Within r2SCAN meta-GGA, Lu3Au3Sb4 (R3m) is found to have a volume per atom of 25.6 Å³ per atom. Within r2SCAN meta-GGA, HfPtGe (P63mc) is found to have a volume per atom of 19.0 Å³ per atom. ZrGaGe2 (Cmcm) was studied in r2SCAN meta-GGA, where its volume per atom equals 18.2 Å³ per atom. Zr3Al8C8S2 (P-3m1, no. 164) was studied in r2SCAN meta-GGA, where its volume per atom equals 13.5 Å³ per atom. Cu3Ta7O19 (P6_3/m, no. 176) was studied in HSE06 hybrid DFT, where its volume per atom equals 11.7 Å³ per atom. Within r2SCAN meta-GGA, Cr4AlB5 (Cmcm, no. 63) is found to have a volume per atom of 8.7 Å³ per atom. Within r2SCAN+rVV10, Sc2Hf5S13 (R3, no. 146) is found to have a volume per atom of 22.4 Å³ per atom. Within r2SCAN meta-GGA, BiAuO2 (P2_1/m, no. 11) is found to have a volume per atom of 17.5 Å³ per atom. Within r2SCAN meta-GGA, HfTiO4 (P2_12_12, no. 18) is found to have a volume per atom of 11.2 Å³ per atom. Nb5Re3 (Im-3m) was studied in revTPSS, where its volume per atom equals 16.3 Å³ per atom. InTa3Si6N12 (P-62m, no. 189) was studied in r2SCAN+rVV10, where its volume per atom equals 12.4 Å³ per atom. Within r2SCAN+rVV10, KSc4Zr6C9F2 (R-3m, no. 166) is found to have a volume per atom of 13.3 Å³ per atom.